the reaction Mo(N(CH3)2)4* + O* → Mo(CH3NCH2)(N(CH3)2)3* + OH* on Mo(110) precovered with 4.6 O per nm² (1.75 nm² of surface per periodic cell) was studied in harmonic transition-state theory on r2SCAN+rVV10//rev-vdW-DF2 (remark: the same calculation in rev-vdW-DF2 missed its lab check on clean surfaces' barriers; may be too fast, as any rise to the separated fragments isn't counted), where its common logarithm of the rate constant of the forward reaction in s⁻¹ per site, at 200 °C and unit coverages equals -0.7, its common logarithm of the rate constant of the forward reaction in s⁻¹ per site, at 300 °C and unit coverages equals 1.6 and its common logarithm of the rate constant of the forward reaction in s⁻¹ per site, at 400 °C and unit coverages equals 3.3. Within harmonic transition-state theory on rev-vdW-DF2, the reaction Ru(EtCp)(dmpd)* + O* → Ru(CH3C(CH)CHC(CH2)CH3)(EtCp)* + OH* on Ru(0001) (dmpd: 2,4-dimethylpentadienyl) (remark: this method missed its lab check on barriers; an adsorbed state has a lower form, perhaps behind a barrier) is found to have a common logarithm of the rate constant of the forward reaction in s⁻¹ per site, at 200 °C and unit coverages of 2.6, a common logarithm of the rate constant of the forward reaction in s⁻¹ per site, at 300 °C and unit coverages of 4.4 and a common logarithm of the rate constant of the forward reaction in s⁻¹ per site, at 400 °C and unit coverages of 5.8.